Simulation summary

Within CCSD(T)//ωB97X-D3(BJ), electron-impact dissociative attachment of IrF2 gas forming IrF and F⁻ (remark: not checked against measurements) is found to have a thermodynamic threshold energy at 0 K of 1.53 eV. gaseous Fe(CO)3(NCMe)⁺ (cation of: (acetonitrile)tricarbonyliron) was studied in ωB97M-V//ωB97X-D3(BJ) (remark: a ground state's spin is unsure), where its ground state multiplicity M equals 4.